First-principles data

4H-silicon carbide (P63mc, no. 186), Y incorporated on the Si sublattice, polytype: 4H, site: Si (k), charge: 0, electron spin: 1/2, symmetry: ~Cs
functional: r2SCAN on HSE06 geometries
total spin population on the C atoms: 0.89 electrons
total spin population on the Si atoms: 0.03 electrons
total spin population on the Y atoms: 0.09 electrons